DFT results

We ran r²SCAN+rVV10 on orthorhombic ZnInAsSe (#31) and found that its density is 5.48 g/cm³, its energy above competing phases is 31 meV/atom and its cohesive energy is 3.08 eV/atom. We ran r²SCAN on orthorhombic MnPd5 (#65) and found that its density is 10.92 g/cm³, its energy above competing phases is -6 meV/atom, its cohesive energy is 4.22 eV/atom and its states at Fermi level is 0.71 per eV per atom. When triclinic Ta5H3 (#1) is calculated with r²SCAN, the density is 15.42 g/cm³, the energy above competing phases is 10 meV/atom, the cohesive energy is 6.04 eV/atom and the states at Fermi level is 0.42 per eV per atom. We ran r²SCAN+rVV10 on monoclinic PdRh2Se4 (#12) and found that its density is 7.86 g/cm³, its energy above competing phases is 51 meV/atom, its cohesive energy is 4.27 eV/atom and its states at Fermi level is 0.51 per eV per atom. When rhombohedral RuRh36Sn23 (#146) (treated as non-magnetic) is calculated with r²SCAN, the density is 10.21 g/cm³, the cohesive energy is 4.91 eV/atom and the states at Fermi level is 0.60 per eV per atom. We ran r²SCAN on rhombohedral ScIn3Se6 (#146) and found that its density is 5.62 g/cm³, its energy above competing phases is 58 meV/atom and its cohesive energy is 3.59 eV/atom. When Sc3Ni2In4H (P-6) is calculated with r²SCAN, the density is 6.80 g/cm³, the cohesive energy is 3.88 eV/atom and the states at Fermi level is 0.286 per eV per atom. We ran r²SCAN on ζ′-Ag2Ga and found that its density is 9.41 g/cm³, its energy above competing phases is 0 meV/atom, its cohesive energy is 2.87 eV/atom and its states at Fermi level is 0.31 per eV per atom. We ran r²SCAN on rhombohedral Rh10GeAs4 (#166) and found that its density is 10.09 g/cm³, its energy above competing phases is 6 meV/atom, its cohesive energy is 5.16 eV/atom and its states at Fermi level is 0.40 per eV per atom. We ran r²SCAN on tetragonal Sr2MgAg2 (#127) and found that its density is 4.63 g/cm³, its energy above competing phases is 30 meV/atom, its cohesive energy is 2.43 eV/atom and its states at Fermi level is 0.63 per eV per atom. When Zr2Co (I4/mcm) is calculated with PBEsol, the density is 7.57 g/cm³, the energy above competing phases is 0 meV/atom and the states at Fermi level is 1.33 per eV per atom. We ran r²SCAN on Mg2Pt3Ga (R-3m) and found that its density is 11.74 g/cm³, its energy above competing phases is 46 meV/atom, its cohesive energy is 4.69 eV/atom and its states at Fermi level is 0.23 per eV per atom.